Crystal	Symmetry	System	Theory	Remark	Result
monoclinic HfO2	P21/c	Cr on Hf's site, charge -1, 3 unpaired electrons, no free-carrier scattering, 1e20 defects/cm³, averaged over directions	HSE06 (partly with r²SCAN force constants) + T-matrix and Boltzmann transport	the same calculation in r2SCAN missed its lab check on dopants that give free carriers; the defect's scattering is probably a little low; leaves out scattering by the defect's spin or reorientation; the host's anharmonic force constants fit less well than usual	κL (300 K, boundary MFP 20 nm) 4.95 W/m-K; κL (300 K, boundary MFP 100 nm) 7.61 W/m-K; κL (300 K, boundary MFP 1000 nm) 10.6 W/m-K
amorphous 3:2:1 indium-gallium-zinc oxide	-	O atom (bonded to 2 In and 1 Ga at 1.84 to 2.14 Å), defect-free, melt-quenched sample 6	r²SCAN with semicore states	such values missed their lab check; a learned potential made the glass	¹⁷O NMR quadrupolar coupling parameter C_Q 5.59 MHz
α-cristobalite SiO2(101) with 4.9 single silanols per nm²	-	reaction Mg-O-H* + Ti(OMe)4 → Mg-O-Ti(OMe)3* + MeOH (next cycle's ligand exchange; following O-H* + MgCp2 → O-Mg(C5H5)* + CpH and then O-Mg(C5H5)* + H2O → O-Mg(OH)* + CpH; the grafted Mg is bonded to two O and one OH of the surface), 1.63 nm² cell	HSE06-D3(BJ)//r²SCAN+rVV10 with a ωB97M-V cluster correction	r2SCAN+rVV10 missed its lab check on barriers; the starting surface has a lower form	Ea (from the adsorbed state) 0.93 eV; transition-state energy relative to the separated reactants -1.17 eV; reverse activation energy relative to the adsorbed products 0.58 eV; overall energy barrier including desorption (largest rise from any state to a subsequent one) 1.19 eV
iridium	Fm-3m	random substitution of iridium by germanium, 2.9 defects per 100 lattice sites, static lattice, directionally averaged	r²SCAN + Kubo-Greenwood on PBEsol geometries	-	residual (zero-temperature) resistivity 12.1 micro-ohm cm; ratio of residual resistivity ρ0 to defect content 4.2 μΩ cm per % of sites
3C-SiC	F-43m	Ag on Si's site, 3C polytype, charge +1, spin 1, about C3v symmetry, nucleus: C with 3 Si at 1.88 Å and 1 Ag at 2.13 Å, 3.45 Å from the atom with the most spin	HSE06	-	carbon-13 contact hyperfine coupling -1.40 MHz; dipolar part of the ¹³C hyperfine interaction, (A∥ − A_iso)/2 -3.91 MHz; site spin magnetisation (Voronoi-cell integration) -0.046 electrons; s-projected spin magnetization within the atom's PAW sphere -0.001 electrons; Np↑ − Np↓ in the atom's PAW sphere -0.024 electrons
O dangling bond (backed by three Hf) with added H near the interface of amorphous HfO2 on monolayer WS2	-	1.5 Å deep in a-HfO2, measured from interface 2	HSE06+D3(BJ)	one site in one model; shallow levels aren't counted; a lower structure may be missing	energetically favored charge state across the whole bandgap of monolayer (ML) WS2 0.00 e
m-zirconia	-	N–Al defect pair (N_O–Al_Zr), charge +3, spin 1/2, on the O site with 3 Zr at a mean 2.09 Å, about C1 symmetry, nucleus: Zr with 7 O at 2.03 to 2.40 Å, 3.38 Å from the atom with the most spin	HSE06	the isotropic part is numerically unsure by about 3 MHz; the isotropic part lacks core polarization	zirconium-91 principal hyperfine coupling (smallest in magnitude) -3.81 MHz; ⁹¹Zr hyperfine interaction tensor eigenvalue of second-largest magnitude -3.92 MHz; largest-magnitude principal value of the ⁹¹Zr hyperfine tensor -7.11 MHz
c-boron nitride	-	Fe-on-B substitution, total magnetic moment 0 μB for q = +1 and 1 μB for q = 0, metastable configuration at q = 0	HISS	a lower electronic state was found; this method missed its lab check	ε(+1/0) − Ev 2.10 eV; Ec − ε(+1/0) 4.55 eV
amorphous In-Zn mixed oxide with a molar In-to-Zn ratio of 1:5	-	Zn atom (with a share of the trapped electrons; neighbours O at 1.91, 1.96 and 2.37 Å; nearest metal Zn at 2.43 Å; 1.7 Å from the defect) at an O vacancy (charge 0; the missing O was bonded to 4 Zn; nearest metals Zn at 1.6 Å, Zn at 1.7 Å, Zn at 1.8 Å, Zn at 2.5 Å and In at 3.0 Å)	LAK on r²SCAN geometries	such values missed their lab check; a learned potential made the glass; it may ionize in a larger cell	⁶⁷Zn quadrupole coupling constant (C_Q) 33.8 MHz; quadrupole asymmetry parameter η 0.33
silicon carbodiimide nitride	Aea2	Ta-on-Si substitution	HSE06	-	distance between Ta and its nearest neighbor N in the +1 charge state 1.90 Å; off-centre displacement of the Ta atom at charge +1 0.15 Å; distance between Ta and its nearest neighbor N in the 0 charge state 1.96 Å; off-centre displacement of the Ta atom at charge 0 0.26 Å; distance between Ta and its nearest neighbor N in the -1 charge state 1.79 Å; off-centre displacement of the Ta atom at charge -1 0.29 Å
Pt	Fm-3m	Ge migration by the vacancy mechanism, path: the lowest for long-range travel, on Pt's site, paired with a vacancy of Pt	PBEsol	-	diffusion barrier 0.96 eV
model structure 2 for the GeO2-on-Ge(001) system	-	Ge atom (bonded to 5 O at 1.78 to 1.88 Å; 1.9 Å from the defect's centre; 5.0 Å into the amorphous GeO2 from the interface) at an O dangling bond (backed by one Ge) (charge -1; 4.4 Å into the amorphous GeO2 from the interface) in a stack	r²SCAN ΔSCF on HSE06 geometries	atoms' shifts narrowly missed their lab check; one small model of the interface	Ge 2p core-level shift (CLS) referenced to the same atom in the defect-free cell -1.17 eV
reaction TaCp(NH)(CO)* → TaCp(NH)* + CO* on N-terminated ε-TaN(10-11)	-	-	harmonic transition-state theory on r²SCAN+rVV10//rev-vdW-DF2	the same calculation in rev-vdW-DF2 missed its lab check on barriers	log10(kf/s⁻¹) at 200 °C 0.2; log10(kf/s⁻¹) at 300 °C 2.5; log10(kf/s⁻¹) at 400 °C 4.2; log10(k_rev/s⁻¹) at 300 °C, per site at unit coverages 6.5
single Mo adatom on the Al(111) surface whose outermost layer is one-quarter Sn	-	-	transition-state theory on r²SCAN+rVV10	not checked against measurements; a lower route may have been missed; the adatom is metastable, as it's lower once it enters or rearranges the surface; the adatom is partly embedded, or the surface buckles under it; the added element's arrangement is assumed; the prefactor is assumed, and may be tenfold off	kex per path, adatom ↔ surface atom (T = 25 °C) 26000 s⁻¹; kex per path, adatom ↔ surface atom (T = 100 °C) 1.6e+06 s⁻¹; kex per path, adatom ↔ surface atom (T = 250 °C) 1.8e+08 s⁻¹; kex per path, adatom ↔ surface atom (T = 400 °C) 2.7e+09 s⁻¹
amorphous 1:2:1 indium-gallium-zinc oxide	-	O atom (bonded to 2 Ga and 1 Zn; 3.30 Å from the defect) at an O vacancy (charge +2; the missing O was bonded to 1 In, 1 Ga and 1 Zn; nearest metals Zn at 2.4 Å, Ga at 2.8 Å, In at 2.9 Å, Ga at 3.1 Å and Ga at 3.2 Å)	HSE06 on r²SCAN geometries	such values missed their lab check; a learned potential made the glass	¹⁷O NMR quadrupolar coupling parameter C_Q 4.56 MHz
N2O* dissociation to N2* and O* on the Ru(0001) surface at a Cp precoverage of 1.9 nm⁻²	-	surface cell area 1.59 nm²	harmonic transition-state theory on rev-vdW-DF2	this method missed its lab check on clean surfaces' barriers	log10(kf/s⁻¹) at 200 °C 11.9; log10(kf/s⁻¹) at 300 °C 12.2; log10(kf/s⁻¹) at 400 °C 12.3; log10(k_rev/s⁻¹) at 300 °C, per site at unit coverages -11.4; log10 of the reactive uptake coefficient at 300 °C, excluding site blocking by the layer 0.0
reaction CoCp(CO)* → Co(CO)* + (Cp)* on Co(0001)	-	-	harmonic transition-state theory on rev-vdW-DF2	this method missed its lab check on barriers; a ligand is bound by another atom than usual; the saddle has no imaginary mode on a rigid slab; the barrier may be far too high, as the path may not begin at the reactant's lowest pose	log10(k_rev/s⁻¹) at 300 °C, per site at unit coverages 10.3
dissociation of adsorbed RhCl(CO)2 into adsorbed Rh(CO)2 and Cl on CO-precovered Rh(211) (7.5 CO per nm²)	-	surface cell area 1.07 nm²	optB88-vdW//rev-vdW-DF2	the same calculation in rev-vdW-DF2 missed its lab check on clean surfaces' barriers; any barrier to entering the layer is left out	transition-state energy relative to the gas-phase reactant -2.60 eV
amorphous 1:3:6 indium-gallium-zinc oxide	-	Ga atom (bonded to 4 O; 3.98 Å from the defect) at an O vacancy holding one H (charge +1; as H on metal; the missing O was bonded to 1 Ga and 3 Zn; nearest metals Zn at 1.6 Å, Ga at 2.3 Å, Zn at 2.5 Å, Ga at 3.0 Å and Zn at 3.2 Å)	HSE06 on r²SCAN geometries	such values missed their lab check; a learned potential made the glass	C_Q(⁷¹Ga) -12.7 MHz
the reaction 3/2 ZrSi2(s) + Si2Cl6(g) → 5 Si(s) + 3/2 ZrCl4(g)	-	-	RPBE//rev-vdW-DF2	this method missed its lab check, putting depositions too far uphill	reaction energy (electronic) -1.40 eV; ΔrG at 200 °C, pi = 1 bar for every gas -1.86 eV; ΔrG at 300 °C, pi = 1 bar for every gas -1.95 eV; ΔrG at 400 °C, pi = 1 bar for every gas -2.04 eV
MoP	P-6m2	Mg migration by the interstitial mechanism	PBEsol on r²SCAN geometries	not checked against measurements	in-plane migration barrier, (001) plane 0.93 eV; Em (3D) 1.50 eV; highest saddle-point energy along the Mg diffusion path relative to bulk Mg 6.95 eV
zircon-type hafnium silicate	-	Ti–P defect pair (Ti_Hf–P_Si), charge 0, spin 1/2, about C2v symmetry, nucleus: O with 1 Si at 1.63 Å, 1 Ti at 2.09 Å and 1 Hf at 2.21 Å, 2.09 Å from the atom with the most spin, mean of 2 alike	DD-PBE0 on HSE06 geometries	-	a_iso(¹⁷O) 5.36 MHz; axial component of the ¹⁷O hyperfine tensor, (A∥ − A_iso)/2 -1.24 MHz; site spin magnetisation (Voronoi-cell integration) 0.014 electrons
wurtzite GaN with 16.7% Mg and 16.7% Si on the cation sublattice	-	film orientation (0001), biaxial strain 0%, one Ga32Mg8Si8N48 SQS, switching path: uniform, via layered hexagonal	LDA	not checked against measurements	polarization reversal barrier 517.3 meV per formula unit; E_reversed − E_initial (dopants fixed in place) 2.7 meV per formula unit; spontaneous polarization Ps (half the switched charge along c) 136.7 μC cm⁻²
gallium phosphide	-	vacancy–Si defect pair (Va_Ga–Si_Ga), charge -2, Cs symmetry, atom: the defect's Si, with 4 P as neighbours	r2SCAN	-	on-site force constant along the stiffest axis (all other atoms fixed) 15.5 eV/Å²; self-force constant along the middle principal axis with the rest of the lattice frozen 12.7 eV/Å²; on-site force constant along the softest direction (all other atoms fixed) 12.6 eV/Å²
the gas-phase oxidative addition RhH(CO)3 + HF → RhH2F(CO)3	-	-	transition-state theory with Eckart tunneling on ωB97M-V//ωB97X-D3(BJ)	this method missed its lab check on rates; may be far slower at low pressure	log10 of the reaction efficiency k/k_coll at 100 °C in the high-pressure limit -22.4; log10 of the reaction efficiency k/k_coll at 200 °C in the high-pressure limit -18.5; log10 of the reaction efficiency k/k_coll at 300 °C in the high-pressure limit -16.0; log10 of the reaction efficiency k/k_coll at 400 °C in the high-pressure limit -14.2
amorphous 5:1:6 indium-gallium-zinc oxide	-	O atom (bonded to 1 In, 1 Ga and 2 Zn; 3.09 Å from the defect) at an O vacancy (charge +2; the missing O was bonded to 4 Zn; nearest metals Zn at 2.0 Å, Zn at 2.1 Å, Zn at 2.1 Å, Zn at 2.3 Å and Ga at 3.3 Å)	LAK on r²SCAN geometries	such values missed their lab check; a learned potential made the glass; the sign means little, as η is near 1	¹⁷O NMR quadrupolar coupling parameter C_Q -2.15 MHz
Si0.5Ge0.5(100) with every Si–Ge dimer saturated by OH (on Si) and H (on Ge), adjacent dimers in a row oppositely oriented	-	Cl atom (bonded to Hf; one of 4 alike) of intact adsorbed HfCl4, surface concentration Γ = 0.82 nm⁻²	r²SCAN ΔSCF on r²SCAN+rVV10 geometries	its lab check passed, but had no case like this; one random arrangement of the alloy	EB(Cl 2p3/2) (adsorbate-free surface E_vac = 0, calibrated to one experimental line) 204.09 eV
diniobium nitride	P-31m	Ir diffusing by the vacancy mechanism, replacing niobium, with a niobium-site vacancy as its partner	PBEsol on r²SCAN geometries	the same calculation in r2SCAN missed its lab check	Q at fixed vacancy concentration 2.43 eV
Al(iPr-amd)Cl2 adsorbed on Al-terminated Ni2Al3(10-11)	-	iPr-amd: N,N'-diisopropylacetamidinate	detailed balance with unit sticking on rev-vdW-DF2	this method missed its lab check on binding energies; some starts fell apart, so it may be short-lived	log10 k_des (s⁻¹) at 200 °C 2.9; log10 k_des (s⁻¹) at 300 °C 6.0; log10 k_des (s⁻¹) at 400 °C 8.2
gallium nitride	-	Ca–Al defect pair (Ca_Ga–Al_Ga), charge 0, spin 1/2, about C1 symmetry, nucleus: Ga with 4 N at 1.93 to 1.96 Å, 1.96 Å from the atom with the most spin	PBEsol on HSE06 geometries	-	⁶⁹Ga quadrupole coupling constant 13.6 MHz; site spin magnetisation (Voronoi-cell integration) -0.002 electrons
gaseous CI4	-	name: tetraiodomethane	binary-encounter-Bethe (BEB) theory on G0W0 levels//ωB97X-D3(BJ)	not checked against measurements	k_ion (Maxwellian electrons, kBT = 2 eV) 1.5e-15 m³/s; k_ion (Maxwellian electrons, kBT = 3 eV) 1e-14 m³/s; k_ion (Maxwellian electrons, kBT = 5 eV) 5.4e-14 m³/s; k_ion (Maxwellian electrons, kBT = 10 eV) 2.2e-13 m³/s
Si-site W at the coincidence heterointerface of CoSi2(111) (Si termination) with Ru(0001)	-	1 solute per 0.86 nm², 7:13 surface unit cell match, twist angle 5.2°, Ru strain 2% and 2%	r2SCAN	this method missed its lab check; an idealized interface, with no sites tried inside the Ru; the conductor would break within itself first	Rice-Wang change in work of separation per solute atom, solute on the Ru fracture surface (negative if embrittling) 2.59 eV; change in the Griffith work of interfacial separation due to the solute (solute on the Ru fracture surface) 0.48 J/m2